{"compound": "single F-for-O substitution in amorphous-phase InGaZnO4", "system": "at an O site originally bonded to Ga at 1.83 Å, Ga at 1.85 Å, Zn at 1.96 Å", "method": "HSE06 (relaxed in HSE06)", "remark": "a learned potential made the glass; not checked against measurements; one site in one model", "reaction energy E_r for occupying the vacant O site from ½F2 (charge state going from 0 to +1, electron chemical potential at the CBM, negative if downhill) [eV]": -4.08, "reaction energy E_r for occupying the vacant O site from ½F2 (charge state going from +2 to +1, electron chemical potential at the CBM, negative if downhill) [eV]": -4.16}